Simulation summary

formula & space group & system & method & remark & result & experimental value \\
\hline
Ge7SSe2Te4 & Cm & As substituting for Te (site 2 of 4), 1 in 12 & HSE06 & doubtful: it includes the strain energy of another functional's geometry & energy of substitution 0.65 eV & - \\
Fe$_5$PtPdNi$_3$ intermetallic & #38 & (010) slab, 5.4 Å thick film & EAM (force field) & - & E$_{surf}$ 1.91 J m⁻² & - \\
TaRhP & Pnma & (001) surface, 10.7 Å film & HISS & - & WF 4.38 eV & - \\
ordered In$_{0.5}$Ga$_{0.5}$S & #8 & nanosheet, 3-layer stack & r2SCAN+D3(BJ) & doubtful & CBM depth below vacuum 3.65 eV & - \\
BaMgAgGe2 & I-4m2 & (100) surface, 4.5 Å film & r2SCAN+SOC & doubtful & N(E) within ~0.2 eV of E$_F$ 0.416 states/eV per atom & - \\
magnesium scandium tin nitride MgSc$_2$SnN$_4$ & #25 & Ti replacing Sc (site 1 of 2), 1 of 8 replaced & r2SCAN & - & unit-cell parameter a 3.688 Å; unit-cell edge length b 4.523 Å; unit-cell edge length c 6.354 Å; average bond length at the dopant site (5 nearest neighbors) 2.071 Å; volumetric strain based on volume per atom -0.311 % & - \\
Ca1 H1 Sb1 Zn1 (11$\bar{2}$0) & #166 & 6.5 Å thick film & HISS+SOC & - & CBM depth below vacuum 3.28 eV & - \\
lanthanum indium oxide LaInO & #129 & neutral interstitial H atom, 24-atom cell, μ$_i$ = μ$_i$(pure element) & r2SCAN & - & formation energy E$_f$ -0.14 eV & - \\
KCuF$_3$ (potassium copper trifluoride) & #221 & neutral vacancy on the F sublattice, 40-atom cell, μ$_i$ = μ$_i$(pure element) & MS-PBEl & doubtful: it includes the strain energy of another functional's geometry & formation energy E$_f$ 2.71 eV & - \\
hexagonal mercury oxide & - & Pd replacing Hg, 1 of 12 replaced & HSE06 & doubtful: it includes the strain energy of another functional's geometry & energy of substitution 0.87 eV & - \\
BaSr$_2$Au$_3$In$_9$ intermetallic & #42 & - & PBEsol & - & heat of formation -0.49 eV/atom & - \\
CaCu$_2$Ga$_3$ intermetallic & #191 & - & HISS & - & N(E) within ~0.4 eV of E$_F$ 0.196 states/eV per atom & - \\
hexagonal WO3 & P6/mmm & Si substituting for O (site 1 of 2), 5.56% Si & optB86b-vdW & - & theoretical largest E$_g$ near the Fermi energy 0.869 eV; theoretical highest occupied to lowest unoccupied eigenvalue gap 0.000 eV & WO3 (hexagonal, P6/mmm): optical gap 3.17 eV (nanostructure, hydrothermal nanosheet film grown with 20% ethanol, UV-Vis Tauc plot) \\
LaZnGa3 & I4mm & - & r2SCAN & - & unit-cell parameter a 4.367 Å; unit-cell edge length c 10.41 Å & - \\
ordered Ta$_{0.1}$Nb$_{0.9}$ (110) & #123 & 6.9 Å thick film & HSE06 & - & theoretical band gap E$_g$ 0.00 eV & - \\
Pt$_2$NiCu$_9$ intermetallic & #164 & (0001) slab, 12.5 Å thick film & HSE06 & - & N(E) within ~0.2 eV of E$_F$ 0.223 states/eV per atom & - \\